Sr2Ir2CuSi3 (Amm2), neutral O interstitial, 32-atom cell, from the pure elements / PBEsol / defect formation enthalpy ΔH$_f$: -3.39 eV
Ca$_5$As$_4$P$_4$ (C2/m), neutral calcium vacancy ($\mathrm{V_{Ca}}$) (site 2 of 3), 26-atom cell, from the pure elements / r2SCAN / defect formation enthalpy ΔH$_f$: 5.05 eV
barium hafnium arsenide BaHfAs$_2$ (P6$_3$/mmc), neutral hafnium vacancy ($\mathrm{V_{Hf}}$), 32-atom cell, from the pure elements / PBEsol / defect formation enthalpy ΔH$_f$: 5.46 eV
cesium barium tin sulfide Cs$_2$BaSn$_2$S$_4$ (C2/m), neutral sulfur vacancy ($\mathrm{V_{S}}$) (6-fold site), 27-atom cell, from the pure elements / HSE06 (remark: doubtful: it includes the strain energy of another functional's geometry) / defect formation enthalpy ΔH$_f$: 2.20 eV
Ti4Rh5Cu (P4/mmm), neutral Cu vacancy, 40-atom cell, from the pure elements / PBEsol / defect formation enthalpy ΔH$_f$: 1.11 eV
Al$_4$Ga$_4$TeSe$_7$ (P3m1), neutral gallium vacancy ($\mathrm{V_{Ga}}$) (site 1 of 4), 48-atom cell, from the pure elements / rVV10 / defect formation enthalpy ΔH$_f$: 1.28 eV
ScAg2In (Fm-3m), neutral Ag vacancy, 64-atom cell, from the pure elements / r2SCAN+SOC / defect formation enthalpy ΔH$_f$: 0.55 eV
intermetallic Mg$_{14}$YSn (P$\bar{6}$m2), neutral magnesium vacancy ($\mathrm{V_{Mg}}$) (next to 10 Mg and 2 Sn), 32-atom cell, from the pure elements / r2SCAN (remark: doubtful) / defect formation enthalpy ΔH$_f$: 0.83 eV